Calculated properties

1. Cmcm FeAl6(111)/Aea2 Si2CN4(100) junction: r2SCAN+rVV10 shortest interfacial contact distance 1.83 Å, interface dipole barrier -0.50 eV
2. Pm-3m MgPd(110)/P4_2/nmc ZrO2(100) junction: r2SCAN+rVV10 shortest interfacial contact distance 2.00 Å, interface dipole barrier 1.25 eV
3. Pm-3m TiRu(110)/P6_3/mmc MoTe2(0001) junction: r2SCAN+rVV10 shortest interfacial contact distance 2.58 Å, interface dipole barrier 0.32 eV
4. Pnma Ru4Si3(001)/R-3m B6As(01-12) junction: r2SCAN+rVV10 shortest interfacial contact distance 1.95 Å, interface dipole barrier 0.02 eV
5. I4/mmm NbGa3(101)/I-42d SiO2(100) junction: r2SCAN+rVV10 shortest interfacial contact distance 1.97 Å
6. P4/mmm TiAl(101)/Pmn2_1 Cu2CdGeS4(010) junction: r2SCAN+rVV10 shortest interfacial contact distance 2.33 Å, interface dipole barrier -0.58 eV
7. P4/mmm TiAl(110)/Fd-3m ZnGa2O4(100) junction: r2SCAN+rVV10 shortest interfacial contact distance 1.79 Å, interface dipole barrier -1.11 eV
8. Fm-3m NiSi2(111)/Pbcn AlTaO4(010) junction: r2SCAN+rVV10 shortest interfacial contact distance 1.80 Å, interface dipole barrier 1.68 eV